{"formula": "Sc6As3P2S", "sg": "C2/m", "xc": "r2SCAN", "electrons per atom (filled shells, P 3p)": 4.1, "band centre from the Fermi level (filled shells, P 3p) [eV]": -3.16, "electrons per atom (filled shells, S 3p)": 4.8, "band centre from the Fermi level (filled shells, S 3p) [eV]": -4.98}
{"formula": "Cu3Au8Al2", "sg": "Cmmm", "xc": "r2SCAN", "plasma frequency [eV]": 7.14, "rms Fermi velocity [×10⁵ m/s]": 10.2, "resistivity times mean free path [×10⁻¹⁶ Ω m²]": 10.2, "lowest plasma frequency [eV]": 6.72, "highest plasma frequency [eV]": 7.39, "resistivity times mean free path along best axis [×10⁻¹⁶ Ω m²]": 9.58}